| crystal | symmetry | case | method | Cd surface-atom displacement along the outward normal, referenced to the slab center [Å] |
|---|---|---|---|---|
| (001) ordered Mg0.4Cd0.6Se surface | I-4m2 | a half-occupied layer of Cd termination above Se, Mg, Se, Cd, Se and Cd | r2SCAN+rVV10 | -1.31 |